First-principles data

crystal & space group & method & remark & formation energy [eV per atom] \\
\hline
Ir2Ta & Cmcm & r2SCAN meta-GGA & - & -0.54 \\
HgIIn & F-43m & RPA@r2SCAN & - & -0.34 \\
Ca2AgSi & Fm-3m & HSE06 hybrid DFT & - & -0.33 \\
MgSi4Sr & P6/mmm & r2SCAN meta-GGA & - & -0.06 \\
CuInZrSe3 & P21/m & PET-OMat-S (machine-learned potential) & - & -0.83 \\
InLiMoOs & F-43m & RPA@r2SCAN & - & 0.02 \\
Ag2K2SeTe & P-6m2 & HSE06 hybrid DFT & doubtful: it includes the strain energy of another functional's geometry & -0.78 \\
AgBaZn2 & R-3m & OFR2 & doubtful: it includes the strain energy of another functional's geometry & -0.20 \\